{"formula": "B4 H20 K2 Mg1 N4", "sg": "I4_1/a, no. 88", "xc": "r²SCAN", "H 1s electron count per atom (filled states)": 0.8, "occupied H 1s band center relative to the valence band maximum [eV]": -3.15}
{"formula": "Bi1 Ca3 Pt8", "sg": "R3m, no. 160", "xc": "r²SCAN", "Pt 5d electron count per atom (filled states)": 9.1, "mean energy of the filled platinum 5d states measured from the Fermi level [eV]": -3.28, "Bi 6s electron count per atom (filled states)": 1.9, "mean energy of the filled bismuth 6s states measured from the Fermi level [eV]": -11.26, "Bi 6p electron count per atom (filled states)": 3.2, "mean energy of the filled bismuth 6p states measured from the Fermi level [eV]": -3.96}
{"formula": "Al1 Pt2 Sr1", "sg": "Pnma, no. 62", "xc": "r²SCAN", "Pt 5d electron count per atom (filled states)": 9.3, "mean energy of the filled platinum 5d states measured from the Fermi level [eV]": -3.08, "Al 3p electron count per atom (filled states)": 2.1, "mean energy of the filled aluminum 3p states measured from the Fermi level [eV]": -3.59}
{"formula": "Cu1 La1 Si3 Y1", "sg": "Fmmm, no. 69", "xc": "r²SCAN", "La 5d electron count per atom (filled states)": 2.4, "mean energy of the filled lanthanum 5d states measured from the Fermi level [eV]": -2.60, "La 4f electron count per atom (filled states)": 0.2, "mean energy of the filled lanthanum 4f states measured from the Fermi level [eV]": -2.15, "Y 4d electron count per atom (filled states)": 2.1, "mean energy of the filled yttrium 4d states measured from the Fermi level [eV]": -2.29}